Compound; Space group; Method; Remark; Pugh's ductility index (B/G); Longitudinal wave velocity [km s⁻¹]; Transverse sound velocity [km s⁻¹]; vm [km s⁻¹]; Debye temperature θD [K]; Lower limit of lattice thermal conductivity [W m⁻¹ K⁻¹]
tetragonal Mn2TbGe2; I4/mmm, #139; r²SCAN; metallic, and in good metals electrons carry most of the heat; 1.64; 4.53; 2.63; 2.92; 331; 0.79